DFT results

thulium cobalt boride (TmCo3B2) (#191) by PBE -> formation energy -0.53 eV/atom
manganese boride (MnB3) (#12) by r²SCAN -> formation energy -0.24 eV/atom
Li3Al2H8(BH4) (C2) by r²SCAN -> formation energy -0.23 eV/atom
lutetium cadmium niobium oxide (LuCd2NbO6) (#146) by HSE06 -> formation energy -2.32 eV/atom
SrFe2O(BO3)2 (#148) by r²SCAN -> formation energy -2.35 eV/atom
barium yttrium thorium oxide (BaY2ThO6) (#164) by r²SCAN -> formation energy -3.68 eV/atom
L21 Ru2MnGe by r²SCAN -> formation energy -0.35 eV/atom
lutetium scandium oxide (LuSc3O6) (#15) by PBE -> formation energy -3.43 eV/atom
SrWO4 (I41/amd) by PBE -> formation energy -2.67 eV/atom; vs experimental value: SrWO4 (I41/a): formation enthalpy -1635 kJ/mol, or -2.8243 eV/atom (298 K)
W2ReB2C (#65) by BEEF-vdW -> formation energy -0.04 eV/atom
Na3Li5F8 (F222) by r²SCAN -> formation energy -3.04 eV/atom
MnSbS2Br (C2/m) by PBE -> formation energy -0.50 eV/atom